{"formula": "CdTi₂S₄", "sg": "Fd-3m, #227", "case": "double counting: fixed, kelvin: 600", "xc": "PBEsol+DMFT at 600 K with a fixed double counting, paramagnetic", "band gap of the paramagnetic state from DMFT [eV]": 0.0, "DMFT quasiparticle mass enhancement m*/mb": 1.8, "linear specific-heat coefficient γ (DMFT, per f.u.) [mJ/(mol K²)]": 31.0, "largest long-lived local moment of the paramagnet along a single axis from dynamical mean-field theory [Bohr magnetons]": 0.6, "maximum root-mean-square z component of the instantaneous local moment in DMFT [Bohr magnetons]": 1.54}
{"formula": "BaMnGa", "sg": "P4/nmm, #129", "case": "double counting: fixed, kelvin: 600", "xc": "PBEsol+DMFT at 600 K with a fixed double counting, paramagnetic", "band gap of the paramagnetic state from DMFT [eV]": 0.0, "largest long-lived local moment of the paramagnet along a single axis from dynamical mean-field theory [Bohr magnetons]": 3.6, "maximum root-mean-square z component of the instantaneous local moment in DMFT [Bohr magnetons]": 3.75}
{"formula": "Co₅Pt₄H", "sg": "I-4m2, #119", "case": "double counting: fixed, kelvin: 600", "xc": "PBEsol+DMFT at 600 K with a fixed double counting, paramagnetic", "band gap of the paramagnetic state from DMFT [eV]": 0.0, "DMFT quasiparticle mass enhancement m*/mb": 3.0, "linear specific-heat coefficient γ (DMFT, per f.u.) [mJ/(mol K²)]": 194.4, "largest long-lived local moment of the paramagnet along a single axis from dynamical mean-field theory [Bohr magnetons]": 1.4, "maximum root-mean-square z component of the instantaneous local moment in DMFT [Bohr magnetons]": 1.85}
{"formula": "Cr23C6-type Fe₂₃B₆", "sg": "Fm-3m, #225", "case": "double counting: fixed, kelvin: 600", "xc": "PBEsol+DMFT at 600 K with a fixed double counting, paramagnetic", "band gap of the paramagnetic state from DMFT [eV]": 0.0, "long-lived local magnetic moment (DMFT) [Bohr magnetons]": 2.2, "DMFT instantaneous local magnetic moment [Bohr magnetons]": 2.58}